{"compound": "Si: silicon with 2 N, 1 Si and 1 H added, in charge state +1, structure cd9c04", "method": "PBEsol", "energy from the start [eV]": -0.45}